First-principles data

A neutral Cu-site vacancy in CaMg$_8$Cu$_4$ in C2/m (26-atom supercell, referenced to the pure elements) was studied in r²SCAN, where its E$_{form}$ equals 1.15 eV.

Within SevenNet-l3i5 (machine-learned potential), a neutral In-site vacancy in InGa$_3$AsSb$_3$ in Pmm2 (32-atom supercell, referenced to the pure elements) is found to have an E$_{form}$ of 1.20 eV.

Within rSCAN, a neutral S antisite on the W site in a sheet of WMoS$_4$ (24-atom supercell, referenced to the pure elements) (remark: doubtful: it includes the strain energy of another functional's geometry) is found to have an E$_{form}$ of 6.58 eV.

Within PBEsol, a neutral Y-site vacancy in YTlSeTe in R3m (28-atom supercell, referenced to the pure elements) is found to have an E$_{form}$ of 6.26 eV.

A neutral Si-on-C antisite in Sc3SiC in Pm-3m (35-atom cell, from the pure elements) was studied in optB88-vdW (remark: doubtful: it includes the strain energy of another functional's geometry), where its E$_{form}$ equals 4.13 eV.

A neutral Sn-site vacancy (site 1 of 2) in GeSiCSn in Pm (32-atom supercell, referenced to the pure elements) was studied in PET-OMat-S (machine-learned potential), where its E$_{form}$ equals -0.04 eV.

A neutral Al antisite on the Cu site in RuCu$_3$Al$_8$ in Pm$\bar{3}$m (24-atom supercell, referenced to the pure elements) was studied in PBEsol, where its E$_{form}$ equals 0.96 eV.

A neutral H-site vacancy (1-fold site) in Sr$_2$H$_3$B$_5$O$_{11}$ in C2 (42-atom supercell, referenced to the pure elements) was studied in HSE06, where its E$_{form}$ equals 2.89 eV.

Within rMS-RPBEl, a neutral Sr self-interstitial in Sr$_2$Pd$_4$SnSb$_3$ in P$\bar{4}$m2 (30-atom supercell, referenced to the pure elements) (remark: doubtful: it includes the strain energy of another functional's geometry) is found to have an E$_{form}$ of 2.86 eV.

Within rev-vdW-DF2, a neutral S vacancy (site 1 of 4) in TiPtS4 in P-3m1 (36-atom cell, from the pure elements) (remark: doubtful: it includes the strain energy of another functional's geometry) is found to have an E$_{form}$ of 2.43 eV.

A neutral S-site vacancy (next to 1 Cd and 5 Pb) in Pb$_6$CdSnS$_8$ in P2/m (32-atom supercell, referenced to the pure elements) was studied in HSE06 (remark: doubtful: it includes the strain energy of another functional's geometry), where its E$_{form}$ equals 2.28 eV.

A neutral Sc-on-Al antisite in Sc2GaAlN4 in Pm (32-atom cell, from the pure elements) was studied in HSE06 (remark: doubtful: it includes the strain energy of another functional's geometry), where its E$_{form}$ equals -0.50 eV.

Within TM, a neutral Sc-on-Au antisite in ScAu4Zn3 in P4/mmm (32-atom cell, from the pure elements) (remark: doubtful: it includes the strain energy of another functional's geometry) is found to have an E$_{form}$ of 0.05 eV.

Within r²SCAN+D3(BJ), a neutral Sb-site vacancy (site 2 of 2) in ScBiSb$_2$Te$_6$ in Cm (30-atom supercell, referenced to the pure elements) is found to have an E$_{form}$ of 1.74 eV.

A neutral As antisite on the Ga site (site 1 of 2) in InGa$_3$As$_4$ in Pmm2 (32-atom supercell, referenced to the pure elements) was studied in r²SCAN, where its E$_{form}$ equals 2.33 eV.

A neutral C interstitial defect in Ca$_2$Pt$_4$NiGe$_3$ in P$\bar{4}$m2 (30-atom supercell, referenced to the pure elements) was studied in PBEsol, where its E$_{form}$ equals 2.22 eV.

A neutral O-site vacancy in scheelite-type lutetium phosphate (24-atom supercell, referenced to the pure elements) was studied in HSE06 (remark: doubtful: it includes the strain energy of another functional's geometry), where its E$_{form}$ equals 5.05 eV.

Within r²SCAN+rVV10, a neutral Zr-site vacancy in Hf$_3$ZrN$_2$ in C2/m (36-atom supercell, referenced to the pure elements) (remark: doubtful: it includes the strain energy of another functional's geometry) is found to have an E$_{form}$ of 4.17 eV.

A neutral Ta self-interstitial in TaZrS$_4$ in P2/m (24-atom supercell, referenced to the pure elements) was studied in LDA (remark: doubtful: it includes the strain energy of another functional's geometry), where its E$_{form}$ equals -0.81 eV.

Within r²SCAN+SOC, a neutral Au self-interstitial in Ba$_2$Au$_3$Zn$_4$Ge in P$\bar{4}$m2 (30-atom supercell, referenced to the pure elements) (remark: doubtful: it includes the strain energy of another functional's geometry) is found to have an E$_{form}$ of 0.98 eV.

Within SevenNet-l3i5 (machine-learned potential), a neutral In antisite on the Hf site (next to 2 Hf, 2 In and 10 Zn) in Hf$_2$Zn$_3$In in Fmmm (36-atom supercell, referenced to the pure elements) is found to have an E$_{form}$ of 0.47 eV.

A neutral H interstitial defect in VO (vanadium monoxide) in P4/nmm (32-atom cell, O-rich growth conditions) was studied in PBEsol (remark: doubtful: the cells may differ in a second way, such as a distortion that only some of them made, so their differences needn't come from the stated change), where its E$_{form}$ equals 1.41 eV.

A neutral As vacancy (site 1 of 4) in Ga3PAs2 in P3m1 (36-atom cell, from the pure elements) was studied in PET-OMat-S (machine-learned potential), where its E$_{form}$ equals 2.82 eV.

Within r²SCAN, a neutral In-site vacancy (next to 4 P) in In$_3$Al$_2$NP$_4$ in Cm (30-atom supercell, referenced to the pure elements) is found to have an E$_{form}$ of 4.28 eV.